Calculated properties

CmMo2O7F [P2/c] | DFT-r2SCAN | Bader partial charge averaged over Cm sites 2.31 e | average partial charge on molybdenum by Bader partitioning 2.79 e | average partial charge on oxygen by Bader partitioning -1.02 e | average partial charge on fluorine by Bader partitioning -0.77 e